4H-silicon carbide, Sc–vacancy complex (ScSi–VC), 4H polytype, charge 0, spin 1/2, on the hexagonal site of C and the quasi-cubic site of Si, about Cs symmetry, nucleus: Si with 4 C at 1.88 to 1.89 Å, 3.01 Å from the atom with the most spin, mean of 2 alike
functional: DD-PBE0 on HSE06 geometries
remark: the isotropic part lacks core polarization
A_iso(²⁹Si): -15.8 MHz
anisotropic HF interaction constant b for ²⁹Si (defined by A∥ = a + 2b): -1.76 MHz

diamond cubic Si (Fd-3m), Au on Si's site next to interstitial Cr, charge 0, spin 3/2, about C3v symmetry, nucleus: Si with 4 Si at 2.32 to 2.35 Å, 4.83 Å from the atom with the most spin, mean of 3 alike
functional: PBEsol on HSE06 geometries
remark: may be spin-contaminated; sensitive to the k-mesh; the isotropic part lacks core polarization
A_iso(²⁹Si): -12.0 MHz
anisotropic HF interaction constant b for ²⁹Si (defined by A∥ = a + 2b): -0.81 MHz

β-silicon nitride, Al–B complex (AlSi–BSi), charge -1, spin 1/2, about Cs symmetry, nucleus: Si with 4 N at 1.73 to 1.74 Å, 3.39 Å from the atom with the most spin, mean of 2 alike
functional: DD-PBE0 on HSE06 geometries
remark: the isotropic part lacks core polarization
A_iso(²⁹Si): 2.70 MHz
anisotropic HF interaction constant b for ²⁹Si (defined by A∥ = a + 2b): -0.49 MHz

zinc blende Si0.5Ge0.5, Mn substitutional on Si (MnSi), an ordered alloy, charge +1, spin 1, about Td symmetry, nucleus: Si with 4 Ge at 2.40 Å, 6.8 Å from the atom with the most spin, mean of 12 alike
functional: DFT-HSE06
remark: may be spin-contaminated; the isotropic part lacks core polarization
A_iso(²⁹Si): -1.37 MHz
anisotropic HF interaction constant b for ²⁹Si (defined by A∥ = a + 2b): 0.17 MHz